First-principles data

| compound | space group | case | functional | remark | result |
|---|---|---|---|---|---|
| Mn4NiAl5 | P4/mmm, tetragonal | +1% isotropic strain within the (100) plane | PET-OMat-S (machine-learned potential) | - | strain energy 2.296 meV per atom; average in-plane stress (tensile positive) 2.771 GPa |
| TiTaCu5Pt | Pmm2, orthorhombic | -3.6% isotropic strain within the (001) plane | WC | - | average DOS within approximately ±0.2 eV of the Fermi level 0.657 states/eV per atom |
| Zr4Pd3Au | Pm, monoclinic | - | HSE | - | atomic volume 19 Å3/atom |
| Cs3K2AgSb2 | R-3m, rhombohedral | -3.6% isotropic strain within the (10-10) plane | evGW0@PBEsol | - | theoretical energy gap 2.0 eV |
| PdInSb4 | P4/mmm | - | r²SCAN | - | crystallographic density Dx 7.076 g/cc; ⟨dNN⟩ 2.908 Å; lattice parameter a 4.570 Å; lattice constant c 7.958 Å; In-site bond length averaged over the 8 nearest neighbours 3.233 Å |
| RuCu3Al6 | P3m1, trigonal | - | mBEEF | doubtful: it includes the strain energy of another functional's geometry | E_f -0.4 eV/atom |
| Rb2MoWCl12 | R-3m, rhombohedral | (0001)-plane biaxial strain: +4.5%, cell clamped out of plane | r²SCAN | - | spin polarisation of the electronic states near the Fermi level 91.07 %; largest atomic spin magnetic moment 1.182 μ_B |
| V2MoAl | P4_2/mmc, tetragonal | [110] axis strained uniaxially by -1% | MS-PBEl | - | average DOS within approximately ±0.2 eV of the Fermi level 1.327 states/eV per atom |
| C2I4O2Pt2 | C2/c, monoclinic | under an applied pressure of 4 GPa | r²SCAN+D3(BJ) | - | atomic volume 23 Å3/atom |
| Co3Pt2Si5 | P4/mmm, tetragonal | - | PET-OMat-S (machine-learned potential) | - | lowest zone-centre optic mode frequency (negative when imaginary) -56.88 cm^-1 |
| MgZn5O6 | C222, orthorhombic | (010)-plane biaxial strain: +1.6%, cell clamped out of plane | vdW-DF-cx | - | theoretical direct band gap 1.134 eV |
| SnSeO | P3m1, trigonal | - | HSE06+D3(BJ) | doubtful: it includes the strain energy of another functional's geometry | E_f -0.8 eV/atom |
| TlInAl2Po4 | P4/mcc | - | r²SCANh | - | theoretical energy gap 0.5 eV |
| Pb5HgSe6 | C2/m, monoclinic | - | r²SCAN | - | E_f -0.6 eV/atom |
| TaWFe2Co8 | P-4m2, tetragonal | - | r²SCAN | doubtful | E_f 0.0 eV/atom |
| MnCoAl4O8 | F-43m, cubic | - | r²SCAN | not the ground state | E_f -2.8 eV/atom |
| MgCd2Sn2Te5 | R-3m, rhombohedral | - | SevenNet-l3i5 (machine-learned potential) | without LO-TO splitting | highest-frequency Γ mode without LO–TO splitting 164 cm^-1 |
| C4H8N10O8 | P-1, triclinic | - | r²SCAN+D3(BJ) | doubtful | electron band mass 4.40 m0 |
| Hf3Zr3RhSb2 | P-62m, hexagonal | - | MS0 | - | E_f -0.7 eV/atom |
| Pb5Sn2Te7 | Immm | Immm order with 29% unlike pairs | GGA-PBEsol | - | theoretical energy gap 0.4 eV |
| Ga5PAs3Sb | Imm2, orthorhombic | - | GGA-PBEsol | - | Voigt–Reuss–Hill shear modulus 41.41 GPa; aggregate Young's modulus Y (VRH) 103.1 GPa; Poisson's ratio (Voigt–Reuss–Hill average) 0.245; Vickers hardness HV from an empirical formula 6.253 GPa; longitudinal sound velocity vl (polycrystalline) 4.860 km/s |
| Zr3NiO | Cmcm, orthorhombic | [100] axis strained uniaxially by +0.5% | EV93 | - | average DOS within approximately ±0.2 eV of the Fermi level 0.711 states/eV per atom |
| urea phase IV (CH4N2O) | - | under an applied pressure of 1 GPa | PBEsol+D3(BJ) | - | atomic volume 7 Å3/atom |
| ScNi3B2 | P6/mmm | - | vdW-DF2 | - | average DOS within approximately ±0.2 eV of the Fermi level 0.735 states/eV per atom; Voigt–Reuss–Hill shear modulus 83.38 GPa; aggregate Young's modulus Y (VRH) 217.2 GPa; second-order elastic constant C11 271.4 GPa; second-order elastic constant C12 125.0 GPa; second-order elastic constant C13 141.7 GPa |